Simulation summary

Crystal, Space group, Method, Density [g/cm³]
Rb3Sc2CrO6, "R-3m, rhombohedral", PBEsol, 4.97